DFT results

With r2SCAN+U, we obtain for triclinic Ce4Pu3O12 (P-1) a cell volume per atom of 15.5 Å^3/atom.